Calculated properties

## Y2NiTe (yttrium nickel telluride) (#63)
r²SCAN results
PDOS(EF) of yttrium 4d orbitals per eV per atom of Y: 0.77
PDOS(EF) of nickel 3d orbitals per eV per atom of Ni: 0.41
PDOS(EF) of tellurium 5s orbitals per eV per atom of Te: 0.005
PDOS(EF) of tellurium 5p orbitals per eV per atom of Te: 0.094

## AgAuTe (silver gold telluride) (#216)
r²SCAN results
formation energy from the elements: 0.0 eV per atom

## L12 CuNi3
r²SCAN results
real part of the dielectric constant at a wavelength of 633 nm: -12
imaginary part of the dielectric function at 633 nm: 16

## KAgMnBr5 (potassium silver manganese bromide) (#15)
r²SCAN+U+rVV10 results
mean atoms-in-molecules (AIM) basin volume for K: 22.3 Å3
mean atoms-in-molecules (AIM) basin volume for Ag: 18.2 Å3
mean atoms-in-molecules (AIM) basin volume for Mn: 15.0 Å3
mean atoms-in-molecules (AIM) basin volume for Br: 38.4 Å3

## TbDyCu2O4 (P-3m1)
HSE06 results
remark: 4f levels left out
calculated E_gap: 3.9 eV

## NiPdVSe4 (nickel palladium vanadium selenide) (#74)
r²SCAN results
local magnetic moment on Ni: 0.38 Bohr magnetons
local magnetic moment on Pd: -0.18 Bohr magnetons
local magnetic moment on V: 1.59 Bohr magnetons

## Ba-Pd-Au-Ga compound Ba2PdAu3Ga4 (#115)
r²SCAN results
formation energy from the elements: -0.7 eV per atom

## SrNi2P2 (strontium nickel phosphide) (#129)
r²SCAN results
Ni 3d electron count per atom (filled states): 8.9
nickel 3d band centre (filled states only, Fermi level at zero): -2.22 eV
P 3p electron count per atom (filled states): 4.0
phosphorus 3p band centre (filled states only, Fermi level at zero): -4.03 eV

## C30H26N4S4 (P-1)
r²SCAN+rVV10 results
me*: 4.90 m_0

## CaGaSb (calcium gallium antimonide) (#62)
r²SCAN+rVV10 results
pressure derivative of the band gap: 0.9 meV/GPa
calculated dE_g/d ln V: -0.04 eV
calculated slope of the minimum direct gap vs. ln(V/V0): 0.08 eV
bulk modulus under hydrostatic loading: 44.3 GPa

## Ge2O6Rb2Zn (#20)
r²SCAN results
mh* along c: 3.0 m_0
hole effective mass along the a axis: 7.6 m_0
hole mass along the b-axis: 20 m_0

## BaCaLa2Se4 (barium calcium lanthanum selenide) (#10)
r²SCAN+rVV10 results
electric field gradient (EFG) Vzz at barium nuclei: 2.22 ×10²¹ V/m²
electric field gradient asymmetry η at the barium nucleus: 0.55
Ba quadrupolar coupling constant CQ (absolute value): 12.7 MHz
highest ν_NQR(Ba): 6.64 MHz
electric field gradient (EFG) Vzz at calcium nuclei: 0.26 ×10²¹ V/m²
electric field gradient asymmetry η at the calcium nucleus: 0.69